AgAl7 (space group R-3m), neutral Al interstitial, 32-atom cell, Ag-rich
functional: GGA-PBEsol
remark: doubtful
energy of formation: 3.37 eV

rhombohedral Au<sub>2</sub>Ag<sub>2</sub>In (space group R3m), neutral Ag vacancy (next to 9 Ag and 3 In), 35-atom supercell, elemental reference states
functional: r²SCAN+D3(BJ)-ATM
energy of formation: 0.71 eV

monoclinic GaAlO<sub>3</sub> (space group Cm), neutral Ga on the Al site (site 1 of 3), 30-atom supercell, elemental reference states
functional: LDA
remark: doubtful: it includes the strain energy of another functional's geometry
energy of formation: 3.47 eV

tetragonal FeNiZn<sub>2</sub> (space group P4mm), neutral Fe vacancy, 32-atom supercell, elemental reference states
functional: HSE
remark: doubtful: it includes the strain energy of another functional's geometry
energy of formation: 1.23 eV

Mn6ZnGeN2 (space group P4/mmm), neutral N-on-Zn antisite, 40-atom cell, from the pure elements
functional: GGA-PBEsol
energy of formation: 2.09 eV

tetragonal PtIn<sub>5</sub> (space group I4/mcm), neutral Pt vacancy, 24-atom supercell, Pt-rich conditions
functional: optPBE-vdW
remark: doubtful: it includes the strain energy of another functional's geometry
energy of formation: 1.41 eV

Hf4NbN5 (space group I4/m), neutral N vacancy (next to 5 Hf and 1 Nb), 30-atom cell, from the pure elements
functional: r²SCAN+SOC
remark: doubtful: it includes the strain energy of another functional's geometry
energy of formation: 3.30 eV

Ru2Co3NiAl6 (space group Pmmm), neutral C interstitial, 24-atom cell, from the pure elements
functional: BEEF-vdW
remark: doubtful: it includes the strain energy of another functional's geometry
energy of formation: 3.23 eV